crystal, space group, functional, remark, result
Cr2O6Te, P42/mnm, "PBEsol+DMFT at 600 K, paramagnetic", -, largest unscreened (instantaneous) local moment along one axis within DMFT 3.07 μ_B; largest PM-state long-lived site magnetic moment along one axis calculated with DMFT 2.9 μ_B; PM-phase electronic gap within DMFT 1.8 eV
Cr2KO8Si2, Cm, r²SCAN, the magnetic order is undecided, max. atomic moment 2.10 μ_B; saturation magnetisation μ_0M_s 0.45 T; FM stabilisation energy against the most favourable competing order 0.1 meV per magnetic atom
CoKO2, P4/nmm, HSE, -, E_form -1.45 eV atom⁻¹
BiF3, Pm-3m, r²SCAN, -, calculated minimum direct band gap 3.55 eV
FOTl, R-3m, r²SCAN, -, magnetization M 0.00 μB/atom
O3SbSc, R-3, r2SCAN+D4, -, crystallographic density Dx 4.41 g/cm3; formation energy with respect to competing phases 44 meV atom⁻¹
La3N7V2, I4/mmm, GGA-PBE, -, crystallographic density Dx 6.59 g/cm3; formation energy with respect to competing phases 231 meV atom⁻¹; E_coh per atom 6.00 eV atom⁻¹; N(EF) 0.53 per eV per atom
GdFeC2, Amm2, r²SCAN, -, E_form -0.24 eV atom⁻¹
B12Pa, Fm-3m, r²SCAN, -, calculated bandgap 0.00 eV
O6PbTa2, Cmm2, r²SCAN, -, magnetization M 0.00 μB/atom
Ag3BiCl6, R-3, r2SCAN+rVV10, -, E_form -0.87 eV atom⁻¹
CoLi2S2, I212121, r²SCAN, -, crystallographic density Dx 2.68 g/cm3; E_coh per atom 3.80 eV atom⁻¹
BCuZr, Cmcm, r²SCAN, -, bulk modulus B 173 GPa
UO2F2, R-3m, r²SCAN, -, magnetization M 0.00 μB/atom
KBiZrS4, Pmma, r2SCAN+rVV10, -, magnetization M 0.00 μB/atom
As6ReRu6Sc4, Im-3m, r²SCAN, -, crystallographic density Dx 8.86 g/cm3; formation energy with respect to competing phases 55 meV atom⁻¹; E_coh per atom 5.43 eV atom⁻¹; N(EF) 0.34 per eV per atom